{"compound": "methylated amorphous SiO2 (a model of SiOCH), with 2.8 Si-CH3 and 1.4 OH per nm²", "system": "reaction O-H* + Ru(tmm)(CO)3 → O-Ru(CO)3(tmm·H)* (Ru(tmm)(CO)3 = tricarbonyl(trimethylenemethane)ruthenium) at a full inhibitor layer of butylphosphonic acid (bound by BuPO3H2 + OH* → PC4H10O3* + H2O; 0.7 per nm²), 1.45 nm² cell, gas at 10 Pa", "method": "transition-state theory on rev-vdW-DF2//r2SCAN+rVV10", "remark": "not checked against measurements; one patch of a glass that a learned potential made; the product can fall back, so it assumes a further step that takes 1 s; the slab may have a lower form; with estimated vibrations", "log10 of the net rate per site in s⁻¹, ignoring competing reactions (150 °C)": -14.8, "log10 of the net rate per site in s⁻¹, ignoring competing reactions (250 °C)": -14.6, "log10 of the net rate per site in s⁻¹, ignoring competing reactions (350 °C)": -14.5}